HSE06 gives Rh3Ga (Pm-3m) a computed band gap of 0.00 eV. HSE06 predicts that rhombohedral ordered In₀.₅Al₀.₅Te (112̄0) (#160) (4.1 Å film) has a computed band gap of 1.22 eV.